Q: What does r2SCAN meta-GGA give for Zr3SnO8 (P-43m, cubic)?
A: The electron Frohlich coupling is 3.35, the electron polaron binding is 238 meV, the electron polaron mass is 3.7 m_e, the hole Frohlich coupling is 5.30, the hole polaron binding is 389 meV and the mean longitudinal polar phonon is 68 meV.

Q: What does r2SCAN meta-GGA give for Na3BiO3 (I-43m)?
A: The electron Frohlich coupling is 6.27, the hole Frohlich coupling is 6.89 and the mean longitudinal polar phonon is 51 meV.

Task: estimate the r2SCAN meta-GGA result for Ag2Pd(SO4)2 (P-1).
Answer: electron Frohlich coupling 6.44 and mean longitudinal polar phonon 37 meV

Task: estimate the r2SCAN meta-GGA result for fluorite calcium fluoride.
Answer: electron Frohlich coupling 3.63, electron polaron binding 225 meV, electron polaron mass 1.3 m_e, hole Frohlich coupling 8.15 and mean longitudinal polar phonon 59 meV